First-principles data

- HfO2 in Pca21, La on Hf's site next to Mg on Hf's site, charge 0, spin 1/2, about C1 symmetry, nucleus: La with 8 O at 2.19 to 2.99 Å, part of the defect, 4.04 Å from the atom with the most spin: DD-PBE0 on HSE06 geometries (remark: the electron may be partly the host's own; the isotropic part lacks core polarization) isotropic ¹³⁹La hyperfine coupling a 0.43 MHz, axial ¹³⁹La hyperfine coupling b (A∥ = a + 2b) 1.34 MHz
- α-cristobalite SiO2(101) with 4.9 single silanols per nm², reaction O-H* + VO(OiPr)3 → O-V(OH)(OiPr)3* (addition across a double bond), 1.63 nm² cell: ωB97M-V//r2SCAN+rVV10 (remark: not checked against measurements) activation barrier (from the adsorbed state) 1.30 eV, transition-state energy (relative to the separated reactants) 0.04 eV, reverse barrier 0.47 eV, overall barrier (largest rise from any state to a later one) 1.30 eV
- OH-terminated α-Al2O3(1-102) with terminal and bridging OH densities of 4.1 and 4.1 nm⁻², respectively, C atom (in CH3; bonded to 3 H, and to Al of the surface) of reacted AlMe3 (split into C2H6Al (on Al and O) and CH3 (on Al)), coverage 0.82 × 10¹⁴ cm⁻²: r2SCAN ΔSCF on r2SCAN+rVV10 geometries (remark: not checked against measurements; other products may be lower) core-level C 1s binding-energy shift (relative to C bonded to 3 H and Al in gaseous AlMe3) -1.94 eV, initial-state part of the C 1s shift (relative to C bonded to 3 H and Al in gaseous AlMe3) -0.80 eV, final-state (screening) part of the C 1s shift (relative to C bonded to 3 H and Al in gaseous AlMe3) -1.14 eV
- non-crystalline In–Ga–Zn oxide with [In]:[Ga]:[Zn] = 4:2:3, In atom (neighbours O at 2.07, 2.09, 2.14, 2.24 and 2.28 Å; nearest metal In at 3.23 Å; 2.23 Å from the defect) at an O vacancy with one H 3.5 Å away (charge 0; as H on metal; the missing O was bonded to 1 In, 1 Ga and 2 Zn; the metals nearest to the vacant site are In at 1.7 Å, In at 2.2 Å, In at 2.3 Å, Zn at 2.9 Å and Ga at 3.4 Å): r2SCAN meta-GGA (remark: not checked against measurements; a learned potential made the glass; this method's Ga and In couplings were 30 to 70% too small in two measured radicals; the isotropic part lacks core polarization; this form is never the stable one in HSE06) isotropic ¹¹⁵In hyperfine coupling 50.1 MHz, principal ¹¹⁵In hyperfine value (smallest in size) 38.6 MHz, principal ¹¹⁵In hyperfine value (middle in size) 41.2 MHz, principal ¹¹⁵In hyperfine value (largest in size) 70.5 MHz
- bare Cu(111) surface, N atom (in NH; bonded to H, and to 3 Cu of the surface) of the adsorbed product of the step NH2* → NH* + H* (earlier: NH2 is adsorbed alone), coverage 1.14 × 10¹⁴ cm⁻²: r2SCAN+rVV10 (remark: the product may have lower forms) bond length N-H 1.01 Å, shortest bond length N-Cu (to the surface) 1.87 Å, longest bond length N-Cu (to the surface) 1.90 Å, height above the adsorbate-free surface's top heavy atom 1.2 Å
- Ir(111), with a quarter layer of O in fcc hollows (2×2), band of the antisymmetric Ru-C stretch of CH bonded to two C and Ru (4 modes per cell) at the reacting site after the step RuCp2 → C10H9Ru* + H* (RuCp2 dissociates at a C-H bond of a ring), 1.0 nm² supercell: r2SCAN+rVV10 (remark: such values missed their lab check in r2SCAN+rVV10; the product may have lower forms) harmonic wavenumber (intensity-weighted mean) 393 cm-1, harmonic wavenumber with D in place of H 371 cm-1
- amorphous In-Ga-Zn oxide (In:Ga:Zn = 2:1:3), O atom (neighbours Zn at 1.90 Å (which has 4 O), Ga at 1.92 Å (4 O), Zn at 1.96 Å (4 O), In at 2.27 Å (6 O); 2.8 Å from the defect) at an O vacancy (charge +2; the missing O was bonded to 2 In and 1 Zn; nearest metals Zn at 2.4 Å, Zn at 2.6 Å, In at 2.7 Å, In at 3.0 Å and In at 3.1 Å): r2SCAN with a full core hole (remark: such values missed their lab check; a learned potential made the glass) shift of the onset of the O K-edge absorption (relative to the same atom without the defect) -0.40 eV, shift of the centroid of the O K-edge absorption (relative to the same atom without the defect) -0.25 eV
- 4H-SiC in P63mc, #186, Hg_Si, 4H polytype, charge 0, spin 1, on the hexagonal site of Si, about Cs symmetry, nucleus: Si with 4 C at 1.85 to 1.89 Å, 1.85 Å from the atom with the most spin, mean of 4 alike: r2SCAN on HSE06 geometries (remark: the isotropic part lacks core polarization) isotropic ²⁹Si hyperfine coupling a 9.32 MHz, axial ²⁹Si hyperfine coupling b (A∥ = a + 2b) -0.22 MHz
- pristine monoclinic ZrO2(-111), surface Zr atom (bonded to 6 O, and to Cl of the adsorbate; 1.3 Å below the adsorbate-free surface's top heavy atom; one of 4 alike) beside the adsorbed product of the step TiCl3* → TiCl2* + Cl* (earlier: TiCl4 dissociates at its bond to Cl), coverage 0.75 × 10¹⁴ cm⁻²: HSE06 ΔSCF on r2SCAN+rVV10 geometries (remark: its lab check passed, but had no case like this; its calibration, in a metal, may not carry over; the product may have lower forms; less sure for a transition metal in a compound) core-level Zr 3d5/2 binding energy (from the vacuum level of the adsorbate-free surface, calibrated to one measured line) 186.96 eV
- Mg grain-boundary diffusion in the (11-21)[1-100] symmetric tilt GB of HCP Ru: r2SCAN meta-GGA (remark: this method missed its lab check) activation energy including any defect formation (along [1-100]) 3.24 eV, activation energy including any defect formation (along [11-2-6]) 3.24 eV, activation energy in the easiest direction minus the bulk's -1.66 eV, activation energy in the easiest direction minus the bulk's, plus the segregation energy -2.27 eV
- outward diffusion of H at the N-terminated ε-TaN(10-11) surface, most weakly bound atom of a 9.5 atoms/nm² H adlayer (8 per cell), the rest remaining adsorbed, from its most stable site at a depth of 2.15–4.3 Å to its most stable subsurface site within 2.15 Å of the surface: BEEF-vdW on rescaled rev-vdW-DF2 geometries (remark: not checked against measurements) overall barrier (without zero-point energy) 2.14 eV
- short-circuited Mo(110)/wurtzite Al0.67Sc0.33N(0001)/Mo(110) capacitor, 8 cation planes thick, ordered alloy with zigzag chains of the rarer cation, bcc Mo strained to fit the film, abrupt single-domain model, with Ta in place of the metal of the electrode's first plane at its top interface, polarized toward the top interface, at the interface that the polarization points toward: r2SCAN+rVV10 (remark: not checked against measurements) areal density of contacts from the film's N to the electrode's Ta 1.2 per nm², shortest length of contacts from the film's N to the electrode's Ta 2.89 Å, mean length of contacts from the film's N to the electrode's Ta 2.89 Å, areal density of contacts from the film's Al to the electrode's Ta 16.9 per nm², shortest length of contacts from the film's Al to the electrode's Ta 2.89 Å, mean length of contacts from the film's Al to the electrode's Ta 3.09 Å
- reaction C6H6* → cyclo[CCHCHCHCHCH]* + H* on Si/Ti-terminated Ti5Si3(0001): harmonic transition-state theory on rev-vdW-DF2 (remark: this method missed its lab check on barriers; the program warned about an electronic state) log10 of the forward rate constant in s⁻¹ (200 °C) 4.3, log10 of the forward rate constant in s⁻¹ (300 °C) 5.8, log10 of the forward rate constant in s⁻¹ (400 °C) 6.9, log10 of the backward rate constant in s⁻¹ (300 °C, per site at unit coverages) -2.0, log10 of the reaction probability per collision from the gas (300 °C) 0.0
- gaseous In(OH)(Me-amd)2, name: bis(N,N'-dimethylacetamidinato)(hydroxo)indium: binary-encounter-Bethe (BEB) theory on Hartree-Fock orbitals with an ωB97M-V threshold (remark: this method missed its lab check) peak total electron-impact ionization cross section 33.3 Å²
- amorphous gallium-zinc oxide (2:1 Ga:Zn), Ga atom (bonded to 4 O; 3.76 Å from the defect) at an O vacancy (charge 0; the missing O was bonded to 2 Ga and 1 Zn; nearest metals Ga at 1.2 Å, Ga at 1.5 Å, Zn at 2.7 Å, Ga at 3.5 Å and Zn at 3.6 Å): LAK on r2SCAN geometries (remark: such values missed their lab check; a learned potential made the glass; includes a lasting rearrangement of the glass) quadrupole coupling C_Q of ⁷¹Ga 10.1 MHz
- pristine Co(0001) surface, reaction TiCl4 → TiCl3* + Cl* (dissociative adsorption), surface cell area 0.84 nm²: r2SCAN+rVV10 zero-point correction to the activation barrier (from the adsorbed state) -0.01 eV, zero-point correction to the transition-state energy (relative to the separated reactants) -0.01 eV, zero-point correction to the adsorption energy before reaction 0.00 eV, zero-point correction to the reaction energy (from the separated reactants to the product) -0.01 eV
- wurtzite AlN in P63mc, #186, (Ga_Al–O_N) defect complex, charge 0, spin 1/2, about Cs symmetry, nucleus: Al with 4 N at 1.87 to 1.90 Å, 6.27 Å from the atom with the most spin, mean of 2 alike: r2SCAN on HSE06 geometries (remark: this charge is never the stable one; rough, as it's sensitive to the k-mesh; the isotropic part lacks core polarization) isotropic ²⁷Al hyperfine coupling a 8.57 MHz, axial ²⁷Al hyperfine coupling b (A∥ = a + 2b) -0.13 MHz
- CoCl2(10-14), top Co atom (originally bonded to 5 Cl) carrying 2 NMe2 (the surface has 2 Cl fewer), 1.49 nm² cell: r2SCAN+rVV10 Bader charge of the Co atom 1.18 e, total Bader charge of the ligands -0.91 e, outward displacement of the Co atom 0.31 Å, length of the Co atom's shortest bond to the surface 2.38 Å, number of the Co atom's remaining bonds to the surface 2
- single Ir adatom at a close-packed step of V(110): transition-state theory on RPBE with PBEsol's prefactor (remark: the same calculation in r2SCAN+rVV10 missed its lab check on barriers; the program warned about an electronic state) rate per path of hopping on the terrace (25 °C) 54000 s⁻¹, rate per path of hopping on the terrace (100 °C) 1.7e+06 s⁻¹, rate per path of hopping on the terrace (250 °C) 8.3e+07 s⁻¹, rate per path of hopping on the terrace (400 °C) 7.3e+08 s⁻¹
- La/H co-substituted polar orthorhombic HfO2, La at 3.12% of the cation sublattice and H at 1.56% of the anion sublattice, 0 GPa, Hf31LaO63H quasirandom supercell, single configuration, single domain, 1-axis on the long axis, 3-axis on the polarization vector as defined from cubic fluorite: r2SCAN+rVV10 (remark: not checked against measurements) piezoelectric constant d33 -2.2 pm/V, piezoelectric constant d31 -2.7 pm/V, piezoelectric constant d32 -1.8 pm/V, piezoelectric constant d15 -2.6 pm/V, piezoelectric constant d24 6.1 pm/V, piezoelectric constant d33,f of a clamped film (along c) -3.64 pm/V
- wurtzite ZnO(10-10) face after fluorination to 11.9 F atoms per nm², surface Zn atom (bonded to 2 O and 2 F, and to F of the adsorbate; 2.7 Å below the adsorbate-free surface's top heavy atom) beside reacted HF (split into F (on Zn) and H (on O)), coverage 0.75 × 10¹⁴ cm⁻²: HSE06 ΔSCF on r2SCAN+rVV10 geometries (remark: its lab check passed, but had no case like this; the surface is metastable, as it has a lower form; other products may be lower) core-level Zn 2p3/2 binding-energy shift (relative to the substrate's own line) 0.88 eV
- diamond cubic Si, (In_Si–Se_Si) defect complex, charge 0, spin 1/2, about C3v symmetry, nucleus: Si with 4 Si at 2.35 to 2.36 Å, 3.86 Å from the atom with the most spin, mean of 3 alike: PBEsol on HSE06 geometries (remark: probably depends on the cell's size) net spin on the atom (in its Voronoi cell) 0.009 electrons
- c-In2O3, Be_In, In site with C2 symmetry, +3 charge state, Be off-center, free-carrier scattering neglected: r2SCAN + T-matrix and Boltzmann transport (remark: this method missed its lab check on dopants that give free carriers; the defect's scattering is probably a little low) lattice thermal conductivity at 300 K (1e17 defects/cm³) 13.4 W/(m K), lattice thermal conductivity at 300 K (1e18 defects/cm³) 13.4 W/(m K), lattice thermal conductivity at 300 K (1e19 defects/cm³) 12.9 W/(m K), lattice thermal conductivity at 300 K (1e20 defects/cm³) 10.1 W/(m K), lattice thermal conductivity at 300 K (1e21 defects/cm³) 5.27 W/(m K)
- TaI* → Ta* + I* step on Si-terminated TaSi2(10-12) carrying a preadsorbed silicon density of 15.7 per nm², 1.53 nm² surface supercell: harmonic transition-state theory on rev-vdW-DF2 (remark: this method missed its lab check on clean surfaces' barriers; the surface itself rearranges; the layer rearranges into a lower form than its reference; an adsorbed state may be short-lived; counts from the reactant's rearranged layer; the top may be too high, as its layer is in a higher form than the reactant's; the layer is metastable) log10 of the backward rate constant in s⁻¹ (300 °C, per site at unit coverages) 9.6